| crystal | symmetry | theory | calculated photon energy of the first bright exciton (counted from G0W0's gap) [eV] |
|---|---|---|---|
| TiHf2O6 | P4_2/mnm | the Bethe-Salpeter equation (on r²SCAN's bands, from G0W0's gap) | 4.44 |
| Sr3Ge2O7 | I4/mmm | the Bethe-Salpeter equation (on r²SCAN's bands, from G0W0's gap) | 4.34 |